Calculated properties

compound, system, method, remark, result
alpha-Ge, "F_i-Al_Ge associate, at the measured lattice, charge -2, atom: F with 1 Al at 1.80 Å, part of the defect", DFT-r2SCAN, -, net Bader charge on F in the ground state -0.93 e
interstitially incorporated Ge in amorphous Al2O3, averaged over the lowest-energy site in each cell, r2SCAN+rVV10 on r2SCAN geometries, not checked against measurements; a learned potential made the glass, E(+4/+2) - E_VBM 0.96 eV; E(+2/0) - E_VBM 2.93 eV
"In-Ga-Zn oxide (amorphous, 4:1:1 metal atomic ratio)", "O atom (of a hydroxyl; neighbours Ga at 1.91 Å (which has 4 O), In at 2.24 Å (6 O); H at 0.969 Å; 0.97 Å from the defect) at interstitial H (charge -1; as a hydroxyl; nearest metals Ga at 2.4 Å, In at 2.6 Å, In at 2.7 Å, In at 2.8 Å and In at 3.2 Å)", DFT-r2SCAN, "such values missed their lab check; a learned potential made the glass; metals trap two of the electrons, and in HSE06 such forms are almost never as stable as charge +1; includes a lasting rearrangement of the glass; the sign means little, as η is near 1", ¹⁷O quadrupolar coupling constant C_Q -6.85 MHz; quadrupolar asymmetry parameter η_Q 0.92
the gas-phase dissociative ionization e⁻ + CpH → Cp⁺ + H + 2 e⁻, parent molecule: cyclopentadiene, CCSD(T)//ωB97X-D3(BJ), -, thermochemical threshold at 0 K 11.88 eV